Calculated properties

| crystal | symmetry | case | method | remark | result |
|---|---|---|---|---|---|
| pristine GaN(10-10) | - | ordered monolayer of the carboxylic acid C8H8O2 (R-COOH → RCOO* + H*, R = benzyl, H* on a surface anion), 2.43 molecules per nm², 2 per cell | optB88-vdW on rev-vdW-DF2 geometries | this kind of calculation missed its lab check; such changes were mostly too negative | work function change upon coating (vacuum level shift, no band bending) -1.25 eV |
| N2H4(a) → NH2NH(a) + H(a) on Ru(10-15) precovered with 1.2 2,4-dimethylpentadienyl/nm² | - | 1.69 nm² cell, dmpd: 2,4-dimethylpentadienyl | RPBE//rev-vdW-DF2 | - | activation energy (Ea) relative to the adsorbed reactant state 0.71 eV; reverse activation energy relative to the separately adsorbed products 1.21 eV |
| gaseous VBr3 | - | name: vanadium tribromide | binary-encounter-Bethe (BEB) theory on G0W0 levels//ωB97X-D3(BJ) | not checked against measurements | electron-impact total ionization cross section (TICS) at 10 eV 0.0110 Å²; electron-impact total ionization cross section (TICS) at 12 eV 0.555 Å²; electron-impact total ionization cross section (TICS) at 15 eV 3.42 Å²; electron-impact total ionization cross section (TICS) at 20 eV 7.48 Å²; electron-impact total ionization cross section (TICS) at 30 eV 12.3 Å²; electron-impact total ionization cross section (TICS) at 50 eV 15.6 Å² |
| anatase-type TiO2 doped with 1 Ti-site Dy and 1 O-site F per 16 formula units | - | lowest arrangement found, stress-free, space group P1, the ideal anatase cell's axes a ≤ b | LDA | not checked against measurements; functionals give different space groups; includes local shifts around the defects | mean polar off-centring of titanium along the a axis 0.004 angstrom; mean polar displacement Δ_Ti along b 0.002 angstrom; site-averaged Ti polar displacement δc 0.023 angstrom |
| the second intermediate in the aqueous cleavage of the Si-O bond of Si(OH)2F-OH by HF with H3PO4 | - | 3 further explicit waters, etchant at 1 mol/L, its parts already together, associative path; at this point: adduct | B3LYP-D4/C-PCM | - | Si–O_LG distance (LG: leaving group) 1.682 angstrom |
| wurtzite ZnO | P63mc | Ba on Zn's site, neutral, 1e20 defects/cm³, averaged over directions | r2SCAN + T-matrix and Boltzmann transport | this method missed its lab check; may not be converged in the phonon mesh | κL (300 K, boundary MFP 20 nm) 8.83 W m-1 K-1; κL (300 K, boundary MFP 100 nm) 14.6 W m-1 K-1; κL (300 K, boundary MFP 1000 nm) 19.7 W m-1 K-1 |
| RuHCl3 on the mixed aluminum/ruthenium-terminated RuAl (110) surface | - | - | RPBE//rev-vdW-DF2 | the same calculation in rev-vdW-DF2 missed its lab check | formation energy relative to Ru(s), HCl(g) and H2(g) -1.73 eV |
| amorphous HfO2 between TaN(001) electrodes with 4.8 more O per nm² | - | Ta atom (bonded to 5 N at 2.17 to 2.27 Å and 1 Ta at 2.85 Å; 2.1 Å from the defect's centre; 4.5 Å into the electrode from the electrode's other outer plane) at an N vacancy (4.4 Å into the electrode from the electrode's outer plane) in a stack | r2SCAN ΔSCF | atoms' shifts narrowly missed their lab check; one small model of the interface; the stack has a lower, rebuilt form | Ta 4f binding-energy shift from gaseous TaF5 (Fermi-level reference for the solid, vacuum-level reference for the gas) -12.17 eV; Ta 4f core-level shift (CLS) referenced to the mean binding energy within the electrode in the absence of the defect -0.31 eV |
| HfSiO4 | I41/amd | N on O's site next to Si on Hf's site, charge 0, Cs symmetry, local vibrational mode: the 2nd highest of 3, mostly of atoms other than the defect's Si and N, in a phonon gap | RPBE at r2SCAN's lattice | its lab check passed, but had no case like this; may depend on the cell's size and k-points | ω_harm 800 cm-1 |
| reaction Rh(Cp)* → Rh* + (Cp)* on Rh(100) | - | - | optB88-vdW//rev-vdW-DF2 | this method puts whole depositions too far uphill | energy change of the surface reaction, each species adsorbed on its own -0.39 eV |
| monoclinic ZrO2 | P21/c | Nb on Zr's site next to interstitial H, charge +1, spin 1/2, about C1 symmetry, nucleus: Zr with 7 O at 2.05 to 2.26 Å, 3.54 Å from the atom with the most spin | r2SCAN on HSE06 geometries | - | Voronoi atomic spin population ρ 0.005 electrons |
| α-cristobalite SiO2(101) with 4.9 single silanols per nm², after replacing 1.2 OH per nm² by Cl | - | 1.63 nm² cell | r2SCAN+rVV10 | - | vacuum level shift relative to the unmodified surface, referenced to the electrostatic potential deep in the slab 0.17 eV |
| a bilayer of SnSSe (Se-Sn-S from the bottom) on ZrSe2 midway between AbC AcB and AbC BaC stacking | - | sites lettered from the bottom, anions in capitals, strained to a common lattice | optB86b-vdW | not checked against measurements; sensitive to the choice of valence shells | total energy relative to the AbC AcB stacking 24.12 meV per unit cell; d_int (distance between the layers' facing atomic planes) 3.149 angstrom |
| N1 W1 | Pm-3m, cubic | vanadium replacing tungsten | optB86b-vdW on r2SCAN geometries | not checked against measurements | dissolution energy of V with elemental bulk V and W as reference states -0.63 eV |
| ScF3(100) at its fivefold site | - | ligand transfer F* + SOCl2 → Cl* + SOFCl, which hands Cl to a top Sc atom (originally bonded to 5 F), 1.62 nm² cell | r2SCAN+rVV10 | - | net Bader charge on the reacting Sc atom at the saddle point 2.24 e; net Bader charge on the reacting F atom at the saddle point -0.66 e; net Bader charge on the reacting S atom at the saddle point 1.93 e; net Bader charge on the reacting Cl atom at the saddle point -0.59 e |
| baddeleyite-type HfO2 | - | tin-copper pair (Sn_Hf–Cu_i), charge 0, spin 1/2, about C1 symmetry, nucleus: Sn with 5 O at 2.03 to 2.21 Å and 1 Cu at 2.45 Å, part of the defect and with the most spin | HSE06 | this charge is never the stable one; the isotropic part lacks core polarization | smallest-magnitude principal value of the ¹¹⁹Sn hyperfine tensor -20242 MHz; A(¹¹⁹Sn) principal value (middle in magnitude) -20244 MHz; largest-magnitude ¹¹⁹Sn A-tensor principal component -20629 MHz |